Simulation summary

## cubic Cs2F6FeRb in Fm-3m, cubic, (110) face, slab thickness = 13.0 Å
HISS results
calculated E_gap: 6.20 eV

## rhombohedral C3Nb3Ti in R3m, rhombohedral, (11-20) face, slab thickness = 7.7 Å
rev-vdW-DF2 results
WF: 3.77 eV

## tetragonal Fe4Hf5Mn in P4/mmm, tetragonal, (110) face, slab thickness = 6.6 Å
DFT-PBEsol results
magnetic moment per atom: 0.39 μ_B/atom

## Au3Cu7 in P-1, neutral Cu vacancy (site 4 of 4), 30-atom cell, Cu-rich
DFT-HSE06 results
remark: doubtful: it includes the strain energy of another functional's geometry
formation energy E_f: 0.75 eV

## rhombohedral F6PdSr in R-3m, rhombohedral, (11-20) face, slab thickness = 7.3 Å
DFT-PBEsol results
surface formation energy: 0.16 J/m^2

## NbSi in P213, (001) surface, 5.0 Å film
DFT-r2SCAN results
density of states within about 0.2 eV of the Fermi energy: 0.669 states/eV per atom

## monoclinic AuCrPd3 in C2/c, monoclinic, (110) face, slab thickness = 8.6 Å
DFT-PBEsol results
remark: not the ground state
WF: 4.93 eV

## monoclinic lanthanum orthotantalate, (001) face, slab thickness = 7.6 Å
DFT-HSE06 results
calculated smallest direct gap: 5.603 eV

## orthorhombic AlIn3P2Sb2 in Amm2, orthorhombic, S_P defect, 25% S-doped
DFT-HSE06 results
calculated HOMO-LUMO gap: 0.000 eV

## Pt3Al in P4/mbm, Mg substituting for Al, 1 in 8
GAM results
remark: doubtful: it includes the strain energy of another functional's geometry
energy of substitution: 0.87 eV

## trigonal Si7Ti10 in P-31m, trigonal, Ga_Si defect (12-fold site), on 1 of 14 sublattice sites
r2SCAN+D3(BJ)-ATM results
density of states within about 0.4 eV of the Fermi energy: 0.702 states/eV per atom

## HfMoSn2Se8, Bi substituting for Sn in a sheet, 1 in 6
MS1 results
remark: doubtful: a reported test of magnetic order or of stability may not show what is said of it
density of states within about 0.4 eV of the Fermi energy: 0.240 states/eV per atom

## orthorhombic ClI2Zr in Ama2, orthorhombic, Hf_Zr defect, on 1 of 8 sublattice sites
MS-PBEl results
remark: doubtful: it includes the strain energy of another functional's geometry
energy of substitution: 0.40 eV

## tetragonal magnesium dicarbide (MgC2) in P42/mnm, tetragonal, Cl_Mg defect, on 1 of 16 sublattice sites
DFT-r2SCAN results
total magnetic moment per cell: 1 Bohr magnetons
maximum atom-resolved spin moment: 0.302 Bohr magnetons

## cubic Al12Ti in Im-3, cubic
MS1 results
density of states within about 0.4 eV of the Fermi energy: 0.519 states/eV per atom

## ScHf2Zn3 in P4/mmm
HSE12s results
volume: 18.4 Å^3/atom

## tetragonal Ni4Rh5 in I4/mmm, tetragonal
DFT-HSE06 results
density of states within about 0.2 eV of the Fermi energy: 0.368 states/eV per atom
spin polarisation of the electronic states near the Fermi level: -30.13 %
maximum atom-resolved spin moment: 1.285 Bohr magnetons

## monoclinic Li3Na2O5Sb in Cm, monoclinic
MACE-MPA-0 (machine-learned potential) results
transverse sound velocity vt of the polycrystalline aggregate: 3.481 km s⁻¹
Debye temperature ΘD from the average sound velocity: 506.4 K

## rhombohedral Mg2Pb3S3Se2 in R-3m, rhombohedral, (11-20) face, slab thickness = 6.0 Å
rSCAN results
remark: doubtful: it includes the strain energy of another functional's geometry
surface formation energy: 0.59 J/m^2

## monoclinic Au4Pd3Sc2 in C2/m, monoclinic, (100) face, slab thickness = 8.6 Å
DFT-r2SCAN results
density of states within about 0.2 eV of the Fermi energy: 0.565 states/eV per atom

## rhombohedral Al3GePd3Pt in R3, rhombohedral, In_Pd defect, on 1 of 12 sublattice sites
DFT-HSE06 results
density of states within about 0.4 eV of the Fermi energy: 0.254 states/eV per atom

## tetragonal MoPt4Rh4 in I4/mmm, tetragonal, (100) face, slab thickness = 4.1 Å
DFT-r2SCAN results
surface formation energy: 2.46 J/m^2

## monoclinic CGe4Si11 in Cm, monoclinic
mBEEF results
density of states within about 0.4 eV of the Fermi energy: 0.041 states/eV per atom

## trigonal C2NTaZr2 in P3m1, trigonal, (11-20) face, slab thickness = 6.5 Å
DFT-r2SCAN results
density of states within about 0.2 eV of the Fermi energy: 0.405 states/eV per atom

## tetragonal AlGaSe4Te in I-4, tetragonal
sX-LDA results
directional harmonic mean hole mass ⟨1/mh*⟩⁻¹: 0.933 m_0

## monoclinic BaCo2O3 in P2/m, monoclinic
HISS results
volume: 14.6 Å^3/atom

## trigonal Co5Pd3 in P3m1, trigonal, (11-20) face, slab thickness = 3.9 Å
HISS results
remark: doubtful: it includes the strain energy of another functional's geometry
surface formation energy: 1.48 J/m^2

## tetragonal AuGa2Sc3 in P4/mmm, tetragonal, (110) face, slab thickness = 7.2 Å
rev-vdW-DF2 results
remark: doubtful
density of states within about 0.2 eV of the Fermi energy: 0.963 states/eV per atom

## Ba3Au4Al4 in I-42m, Eu substituting for Ba, 1 in 9
DFT-r2SCAN results
remark: doubtful: it includes the strain energy of another functional's geometry
energy of substitution: -0.21 eV

## rhombohedral Hg2MgTe5Zn2 in R3m, rhombohedral, (11-20) face, slab thickness = 4.5 Å
HISS results
calculated smallest direct gap: 2.930 eV

## CrRh2 in P63/mmc, (10-10) surface, 6.9 Å film
DFT-PBEsol results
remark: doubtful
⟨dNN⟩: 2.455 Å
geometric slab thickness excluding atomic radii: 5.813 Å
minimum atomic pair distance r_min: 2.421 Å

## Pt5S4Se6 in P-3m1, neutral Se vacancy (site 3 of 3), 60-atom cell
r2SCAN+D3(BJ) results
average nearest-neighbor outward relaxation at the defect site: 0.061 Å
maximum host-atom displacement: 0.149 Å